ZrUS2Se2 [Pmn21] by rev-vdW-DF2 (remark: doubtful: it includes the strain energy of another functional's geometry) -> energy of mixing from USSe and ZrSSe in the Pnma structure 33.73 meV/atom